Computed values

Task: estimate the PBEsol result for the band of the twist of SiH2 bonded to two Si (mixed with the rock of SiH3 bonded to Si; wag of SiH2 bonded to two Si; one mode per cell) at the reacting site after the step Si2H6(g) → Si2H5* + H* (at the two atoms of one dimer (bare Si and bare Si)) on (001) face of silicon (2×1 structure, rest of the surface covered with H) (lateral cell size 2.4 nm²) (remark: the product may have lower forms).
Answer: wave number (harmonic) 633 cm^-1

Q: What does HSE06 on r2SCAN geometries give for an O atom (bonded to 1 In, 1 Ga and 1 Zn; 2.60 Å from the defect) at an O vacancy holding two H (charge 0; as two H on metals; the missing O was bonded to 2 In, 1 Ga and 1 Zn; nearest metals Ga at 1.8 Å, In at 2.2 Å, In at 2.3 Å, Zn at 2.3 Å and In at 3.6 Å) in a-InGaZnO4 cooled at a rate of 270 × 10¹² K/s (remark: such values missed their lab check; a learned potential made the glass)?
A: The ¹⁷O C_Q is 5.15 MHz.

Q: What does rev-vdW-DF2 give for the reaction of adsorbed Mo(NH)Cl with adsorbed H to produce adsorbed Mo(NH) and HCl on the Mo/N-terminated (001) surface of β-Mo2N (remark: this method puts whole depositions too far uphill; the program warned about an electronic state)?
A: The ΔrE for separately adsorbed species is 2.87 eV.

Q: What does PBE0-D3(BJ)/SMD//B3LYP-D4 with no outer waters give for the anation of [Fe(H2O)6]³⁺ by H2PO2⁻ in aqueous medium to yield [Fe(H2PO2)(H2O)5]²⁺ and H2O (ligand, in any protonation state: hypophosphite) (remark: the same calculation in ωB97M-V/SMD missed its lab check; the method's mean absolute error on like measurements is 8.8 log units)?
A: The log10 of the complex formation constant at 25 °C is 14.6.